Calculated properties

According to PBE+D3(BJ), a 2D sheet of gallium(II) sulfide (parallel bilayer, S-on-S stacking) has a lattice parameter a of 3.603 Å, a mean nearest-neighbour (NN) spacing of 2.356 Å, a z_max − z_min of the atomic positions of 13.02 Å and a spacing d between monolayer centers in the bilayer of 8.349 Å.

According to GGA-PBEsol, cubic SrTiO3 (Pm-3m) has a lattice parameter a of 3.891 Å, a mass density of 5.172 g/cc, a mean nearest-neighbour (NN) spacing of 2.107 Å and a mean nearest-neighbour (NN) distance of titanium for a coordination number of 6 of 1.946 Å. In experiments on SrTiO3 (Pm-3m), a = 3.9 Å (cubic) and the density is 5.1 g/cm³.

At the PBE+D3(BJ) level, a 2D sheet of MoSSe (double layer, 180° relative rotation, S facing a hollow of the other layer) shows a lattice parameter a of 3.216 Å, a mean nearest-neighbour (NN) spacing of 2.446 Å, a z_max − z_min of the atomic positions of 9.496 Å and a spacing d between monolayer centers in the bilayer of 6.254 Å.

According to GGA-PBEsol, YMnCo (Imma, orthorhombic) has a lattice parameter a of 5.066 Å, a cell parameter along the b axis of 5.198 Å, a cell length c of 6.920 Å, a mass density of 7.391 g/cc, a mean nearest-neighbour (NN) spacing of 2.633 Å and a mean nearest-neighbour (NN) distance of manganese for a coordination number of 6 of 2.516 Å.

According to GGA-PBEsol, ordered SnSe₀.₅Te₀.₅ (R3̄m, rhombohedral) has a lattice parameter a of 4.332 Å, a cell length c of 21.12 Å, a mass density of 6.444 g/cc, a mean nearest-neighbour (NN) spacing of 3.025 Å and a mean nearest-neighbour (NN) distance of tin for a coordination number of 6 of 3.060 Å.

At the GGA-PBEsol level, TiMoSeS (P3m1) shows a lattice parameter a of 3.256 Å, a cell length c of 6.594 Å, a mass density of 6.992 g/cc, a mean nearest-neighbour (NN) spacing of 2.456 Å and a mean nearest-neighbour (NN) distance of molybdenum for a coordination number of 6 of 2.518 Å.

At the r²SCAN+D3(BJ) level, HfZrTa2Se8 (P2/m) shows a lattice parameter a of 6.281 Å, a cell parameter along the b axis of 3.605 Å, a cell length c of 12.44 Å, a mass density of 7.447 g/cc, a mean nearest-neighbour (NN) spacing of 2.612 Å and a lattice parameter β (conventional cell) of 90.19 deg.

At the GGA-PBE level, B2 LiMg (Pm-3m) shows a lattice parameter a of 3.433 Å, a mass density of 1.283 g/cc, a mean nearest-neighbour (NN) spacing of 2.973 Å and a mean nearest-neighbour (NN) distance of magnesium for a coordination number of 8 of 2.973 Å.

According to GGA-PBE, PtCoSi₂ (Pmc2₁, orthorhombic) has a lattice parameter a of 3.395 Å, a cell parameter along the b axis of 5.960 Å, a cell length c of 5.320 Å, a mass density of 9.569 g/cc, a mean nearest-neighbour (NN) spacing of 2.309 Å and a mean nearest-neighbour (NN) distance of platinum for a coordination number of 10 of 2.645 Å.

At the PBE+D3(BJ) level, a 2D sheet of zirconium disulfide (bilayer, 180° twist, S on top of Zr) shows a lattice parameter a of 3.638 Å, a mean nearest-neighbour (NN) spacing of 2.557 Å, a z_max − z_min of the atomic positions of 8.735 Å and a spacing d between monolayer centers in the bilayer of 5.817 Å.

According to PBE+D3(BJ), a sheet of SnO2 (two layers, parallel, O over O) has a lattice parameter a of 3.213 Å, a mean nearest-neighbour (NN) spacing of 2.116 Å, a z_max − z_min of the atomic positions of 7.241 Å and a spacing d between monolayer centers in the bilayer of 5.206 Å.

At the PBE+D3(BJ) level, a 2D sheet of InScSTe₂ shows a lattice parameter a of 4.044 Å, a mean nearest-neighbour (NN) spacing of 2.751 Å and a z_max − z_min of the atomic positions of 6.562 Å.

According to r²SCAN+D3(BJ), a 2D sheet of cobalt dioxide (bilayer, 0° twist, O over deeper-lying O) has a lattice parameter a of 2.779 Å, a mean nearest-neighbour (NN) spacing of 1.857 Å, a z_max − z_min of the atomic positions of 6.207 Å and a spacing d between monolayer centers in the bilayer of 4.337 Å.

According to r²SCAN+D3(BJ), a 2D sheet of SnSTe (bilayer, 180° twist, Te on top of S) has a lattice parameter a of 3.868 Å, a mean nearest-neighbour (NN) spacing of 2.726 Å, a z_max − z_min of the atomic positions of 10.36 Å and a spacing d between monolayer centers in the bilayer of 7.113 Å.

According to PBE+D3(BJ), a 2D sheet of tantalum disulfide has a lattice parameter a of 3.311 Å, a mean nearest-neighbour (NN) spacing of 2.472 Å and a z_max − z_min of the atomic positions of 3.135 Å.

At the GGA-PBEsol level, cubic perovskite lanthanum aluminate shows a lattice parameter a of 3.774 Å, a mass density of 6.606 g/cc, a mean nearest-neighbour (NN) spacing of 2.043 Å and a mean nearest-neighbour (NN) distance of aluminum for a coordination number of 6 of 1.887 Å. As measured, it has a = 3.791 Å (cubic perovskite). As measured, LaAlO3 (pseudocubic perovskite, R-3c) has a density of 6.51 g/cm³ (single crystal, 298 K).

At the GGA-PBE level, rock-salt cadmium telluride (Fm3̄m, cubic) shows a lattice parameter a of 6.127 Å, a mass density of 6.931 g/cc, a mean nearest-neighbour (NN) spacing of 3.063 Å and a mean nearest-neighbour (NN) distance of tellurium for a coordination number of 6 of 3.063 Å. When CdTe (cubic, F-43m) is measured, the density is 5.87 g/cm³ (300 K).

According to GGA-PBEsol, ordered Sn₀.₅Ge₀.₅Se (Cmc2₁, orthorhombic) has a lattice parameter a of 5.776 Å, a cell parameter along the b axis of 5.804 Å, a cell length c of 11.70 Å, a mass density of 5.913 g/cc, a mean nearest-neighbour (NN) spacing of 2.691 Å and a mean nearest-neighbour (NN) distance of selenium for a coordination number of 6 of 2.912 Å.

At the PBE+D3(BJ) level, a 2D sheet of ordered GaSe₀.₅S₀.₅ (2L, parallel, top-layer S over bottom-layer Ga) shows a lattice parameter a of 3.681 Å, a mean nearest-neighbour (NN) spacing of 2.410 Å, a z_max − z_min of the atomic positions of 12.53 Å and a spacing d between monolayer centers in the bilayer of 7.804 Å.

At the rev-vdW-DF2 level, a sheet of SnBiSbS4 (two layers, parallel, S over Sb) shows a lattice parameter a of 3.997 Å, a mean nearest-neighbour (NN) spacing of 2.784 Å, a z_max − z_min of the atomic positions of 22.87 Å and a spacing d between monolayer centers in the bilayer of 12.86 Å.

At the GGA-PBE level, cobalt (Fm3̄m, cubic) shows a lattice parameter a of 3.523 Å, a mass density of 8.949 g/cc, a mean nearest-neighbour (NN) spacing of 2.491 Å and a mean nearest-neighbour (NN) distance of cobalt for a coordination number of 12 of 2.491 Å. As measured, Co (Fm-3m) has a = 3.545 Å (α (fcc), above 422 °C) and a density of 8.8 g/cm³ (fcc, 298 K).

At the GGA-PBEsol level, rock-salt CsCl (Fm-3m) shows a lattice parameter a of 6.900 Å, a mass density of 3.404 g/cc, a mean nearest-neighbour (NN) spacing of 3.450 Å and a mean nearest-neighbour (NN) distance of chlorine for a coordination number of 6 of 3.450 Å. Experiment gives CsCl (Fm-3m) a = 7.02 Å (halite type, high-temperature phase) and a density of 3.23 g/cm³ (halite type, high-temperature phase).

At the GGA-PBE level, YScO3 (P63/mmc) shows a lattice parameter a of 3.579 Å, a cell length c of 12.38 Å, a mass density of 4.399 g/cc, a mean nearest-neighbour (NN) spacing of 2.116 Å and a mean nearest-neighbour (NN) distance of yttrium for a coordination number of 6 of 2.305 Å. Measurements on YScO3 (perovskite, Pnma) find a density of 4.931 g/cm³ (from unit-cell volume).

According to PBE+D3(BJ), a sheet of AsSbSe2Te (two layers, turned 180°, Se over As) has a lattice parameter a of 3.955 Å, a mean nearest-neighbour (NN) spacing of 2.770 Å, a z_max − z_min of the atomic positions of 16.54 Å and a spacing d between monolayer centers in the bilayer of 9.591 Å.